| Crystal | System | Theory | Remark | Quadrupole coupling C_Q of ⁷¹Ga [MHz] |
|---|---|---|---|---|
| a-InGaZnO<sub>4</sub> model prepared by cooling at 3 K/ps | Ga atom (bonded to 4 O; 2.97 Å from the defect) at an O vacancy (charge 0; the missing O was bonded to 2 In and 1 Zn; nearest metals In at 1.8 Å, In at 1.9 Å, Zn at 2.0 Å, Ga at 3.0 Å and Zn at 3.4 Å) | HSE06 on r2SCAN geometries | such values missed their lab check; a learned potential made the glass | -17.8 |